Computed values

[DFT (PBEsol)] PdCoSi4 (space group R-3m), at 1.5 GPa: calculated band gap Eg = 0.00 eV
[DFT (PBE)] ScInAl2N4 (space group P3m1), -1.5% biaxial strain in the (11-20) plane: calculated band gap Eg = 1.64 eV
[DFT (PBE)] half-Heusler ZrPdSn, +1.5% biaxial strain in the (111) plane, other dimensions held: calculated band gap Eg = 0.38 eV
[HSE06 hybrid DFT] ZrGeSiO6 (space group P2): calculated band gap Eg = 6.33 eV